DFT results

Q: What does r²SCAN give for Ba3Mg2PuO9 in P-3m1?
A: The net magnetization is 0.07 Bohr magnetons per atom.

Q: What does r²SCAN give for the zinc manganese sulfide Zn₂MnS₃ in Cc, No. 9?
A: The EFG V_zz (Mn) is 0.35 ×10²¹ V/m², the asymmetry parameter of the electric field gradient at Mn is 0.63, the size of the Mn NMR quadrupolar coupling C_Q is 2.79 MHz and the Mn NQR frequency ν_NQR (highest line) is 0.785 MHz.

Task: estimate the r2SCAN shifted to the HSE06 gap + SOC result for Zr2AtBr5 in Amm2.
Answer: refractive index n along [100] at λ = 589 nm 1.08, refractive index n along [010] at λ = 589 nm 2.12 and refractive index at 589 nm for light polarized along c 2.29

Task: estimate the r²SCAN result for CaIr4Sn6 in I-42m.
Answer: free-carrier plasma energy without interband screening 2.96 eV, lowest of the three principal unscreened plasma energies 1.74 eV, energy of the lowest plasmon mode 16.25 eV, solar absorptance α_s (opaque) 56 %, daylight transmittance of a 10 nm film 24 % and width of the hyperbolic region 0.28 eV

Q: What does r2SCAN+rVV10 give for AgBaSbSe₃ in C2/c, No. 15?
A: The Sb 5p orbital occupancy per atom is 2.7, the Se 4p orbital occupancy per atom is 4.9 and the centroid of the occupied Se 4p PDOS (E_VBM = 0) is -2.48 eV.

Task: estimate the r²SCAN result for AuRh2Se4 in Fd-3m.
Answer: mean net atomic charge of Au from Bader analysis 0.07 e, mean net atomic charge of Rh from Bader analysis 0.33 e and mean net atomic charge of Se from Bader analysis -0.18 e

Task: estimate the r²SCAN result for the calcium gadolinium oxide CaGd₂O₄ in Fd-3m, No. 227.
Answer: volume scaling exponent of the magnetic moment 0.02 and K 114 GPa

Q: What does r2SCAN+rVV10 give for the francium lanthanum sulfide FrLaS₂ in R-3m, No. 166?
A: The hole effective mass m_h* in the (001) plane is 1.4 m0 and the m_h* along c is 1.5 m0.

Task: estimate the r²SCAN result for the calcium aluminum phosphide Ca₃AlP₃ in Cmce, No. 64.
Answer: incompressibility 59 GPa

Q: What does r2SCAN shifted to the HSE06 gap give for CdLaPO in R-3m, No. 166?
A: The n_o(589 nm) is 2.99 and the refractive index at 589 nm for light polarized along c is 3.11.

Q: What does r²SCAN give for CmB₃O₆ in C2/c, No. 15?
A: The size of the spin moment μ_S per curium atom with spin-orbit interaction included is 6.28 μB.

Q: What does r²SCAN give for the manganese ruthenium zinc nitride Mn₂RuZnN in P4/mmm, No. 123?
A: The Mn 3d orbital occupancy per atom is 5.6, the Mn 3d-band center vs. E_F (occupied states) is -3.19 eV, the Ru 4d orbital occupancy per atom is 7.4, the Ru 4d-band center vs. E_F (occupied states) is -2.61 eV, the Zn 3d orbital occupancy per atom is 10 and the Zn 3d-band center vs. E_F (occupied states) is -7.52 eV.

Q: What does r²SCAN give for NdO₂H₂Cl in P2₁/m, No. 11?
A: The 44 component of the elastic stiffness tensor in Voigt notation is 38.5 GPa, the 55 component of the elastic stiffness tensor in Voigt notation is 14.5 GPa, the 66 component of the elastic stiffness tensor in Voigt notation is 47.5 GPa, the 15 component of the elastic stiffness tensor in Voigt notation is -5.0 GPa, the 25 component of the elastic stiffness tensor in Voigt notation is 4.2 GPa and the 35 component of the elastic stiffness tensor in Voigt notation is -2.1 GPa.

Q: What does r2SCAN+rVV10 shifted to the HSE06 gap give for C₁₃H₁₇BrCl₂N₂OPtS in P-1, No. 2?
A: The direct absorption onset at α = 1 μm⁻¹ is 4.90 eV, the computed absorption onset relative to the band gap is 0.16 eV, the direct absorption onset at α = 10 μm⁻¹ is 5.29 eV, the α_dir(589 nm) is 0.00 per μm and the η_max of an ideal 0.5 μm thick solar cell (direct transitions only) is 0.0 %.

Q: What does HSE06 give for aubertite (CuAl(SO₄)₂Cl·14H₂O)?
A: The computed direct band gap is 4.93 eV.

Q: What does r2SCAN+rVV10 give for C₃H₃N₃S₃ in P-1, No. 2?
A: The S 3p orbital occupancy per atom is 4.3 and the centroid of the occupied S 3p PDOS (E_VBM = 0) is -1.88 eV.